DFT results

At the PBEsol, harmonic level, K4BeSb2 (R-3m, #166) (element: K) shows a frequency of the lowest optical phonon at the zone's centre by PBEsol (negative if imaginary) of 28 cm⁻¹, a highest phonon at Γ without the LO shift by PBEsol of 711 cm⁻¹, a lowest phonon among the waves that double the cell (negative if imaginary) by PBEsol of 13 cm⁻¹, a most imaginary phonon (negative, or 0 if there is none) by PBEsol of 0 cm⁻¹, a top of the phonon spectrum by PBEsol of 721 cm⁻¹ and a mean phonon frequency by PBEsol of 130 cm⁻¹.
According to PBEsol, harmonic, RbInP2S6 (P312, #149) (element: Rb) has a frequency of the lowest optical phonon at the zone's centre by PBEsol (negative if imaginary) of 42 cm⁻¹, a highest phonon at Γ without the LO shift by PBEsol of 558 cm⁻¹, a lowest phonon among the waves that double the cell (negative if imaginary) by PBEsol of 20 cm⁻¹, a most imaginary phonon (negative, or 0 if there is none) by PBEsol of 0 cm⁻¹, a top of the phonon spectrum by PBEsol of 592 cm⁻¹ and a mean phonon frequency by PBEsol of 232 cm⁻¹.
According to PBEsol, harmonic, KNa2Bi (Fm-3m, #225) (element: K) has a frequency of the lowest optical phonon at the zone's centre by PBEsol (negative if imaginary) of 80 cm⁻¹, a highest phonon at Γ without the LO shift by PBEsol of 141 cm⁻¹, a lowest phonon among the waves that double the cell (negative if imaginary) by PBEsol of 43 cm⁻¹, a most imaginary phonon (negative, or 0 if there is none) by PBEsol of 0 cm⁻¹, a top of the phonon spectrum by PBEsol of 176 cm⁻¹ and a mean phonon frequency by PBEsol of 100 cm⁻¹.
According to PBEsol, harmonic, Ba3SbN (R3m, #160) (element: Ba) has a frequency of the lowest optical phonon at the zone's centre by PBEsol (negative if imaginary) of 27 cm⁻¹, a highest phonon at Γ without the LO shift by PBEsol of 231 cm⁻¹, a lowest phonon among the waves that double the cell (negative if imaginary) by PBEsol of -5 cm⁻¹ and a top of the phonon spectrum by PBEsol of 390 cm⁻¹.
According to PBEsol, harmonic, vacancy-ordered double perovskite Cs2PdI6 (element: Cs) has a frequency of the lowest optical phonon at the zone's centre by PBEsol (negative if imaginary) of 28 cm⁻¹, a highest phonon at Γ without the LO shift by PBEsol of 201 cm⁻¹, a lowest phonon among the waves that double the cell (negative if imaginary) by PBEsol of 19 cm⁻¹, a most imaginary phonon (negative, or 0 if there is none) by PBEsol of 0 cm⁻¹, a top of the phonon spectrum by PBEsol of 201 cm⁻¹ and a mean phonon frequency by PBEsol of 74 cm⁻¹.
At the PBEsol, harmonic level, NaCuSe (P4/nmm, #129) (element: Cu) shows a frequency of the lowest optical phonon at the zone's centre by PBEsol (negative if imaginary) of 49 cm⁻¹, a highest phonon at Γ without the LO shift by PBEsol of 188 cm⁻¹, a lowest phonon among the waves that double the cell (negative if imaginary) by PBEsol of 31 cm⁻¹, a most imaginary phonon (negative, or 0 if there is none) by PBEsol of 0 cm⁻¹, a top of the phonon spectrum by PBEsol of 204 cm⁻¹ and a mean phonon frequency by PBEsol of 127 cm⁻¹.
According to PBEsol, harmonic, Ba3SnO (P63/m) (element: Ba) has a frequency of the lowest optical phonon at the zone's centre by PBEsol (negative if imaginary) of 31 cm⁻¹, a highest phonon at Γ without the LO shift by PBEsol of 343 cm⁻¹, a lowest phonon among the waves that double the cell (negative if imaginary) by PBEsol of 23 cm⁻¹, a most imaginary phonon (negative, or 0 if there is none) by PBEsol of 0 cm⁻¹, a top of the phonon spectrum by PBEsol of 345 cm⁻¹ and a mean phonon frequency by PBEsol of 108 cm⁻¹.
At the PBEsol, harmonic level, BaIn2Po4 (I422, #97) (element: Ba) shows a frequency of the lowest optical phonon at the zone's centre by PBEsol (negative if imaginary) of 17 cm⁻¹, a highest phonon at Γ without the LO shift by PBEsol of 160 cm⁻¹, a lowest phonon among the waves that double the cell (negative if imaginary) by PBEsol of 20 cm⁻¹, a most imaginary phonon (negative, or 0 if there is none) by PBEsol of 0 cm⁻¹, a top of the phonon spectrum by PBEsol of 163 cm⁻¹ and a mean phonon frequency by PBEsol of 77 cm⁻¹.